{"formula": "AlN (aluminium nitride)", "sg": "P6_3mc", "case": "B4 structure, fully relaxed (pure) shear in the (0001)[1-100] system", "xc": "r2SCAN", "remark": "this method missed its lab check", "ideal shear strength (ISS) taken as the first peak in true stress [GPa]": 22.1, "ratio of ideal shear strength to shear modulus": 0.178}